Compound & Symmetry & System & Method & Remark & Na 1s core-level binding energy shift relative to substitutional Na on the Mg site in charge state -1 [eV] \\
\hline
MgO & Fm-3m & F on O's site next to Na on Mg's site, charge 0, atom: Na with 5 O at 2.19 to 2.21 Å and 1 F at 2.22 Å, part of the defect & PBEsol ΔSCF on r2SCAN geometries & such values missed their lab check, which had only other elements & 0.83 \\